Computed values

AgAu2In (F222) was studied in PET-OMat-S (machine-learned potential), where its formation energy referenced to the I4/mmm phases of Au3In and Ag3In equals -40.01 meV atom⁻¹.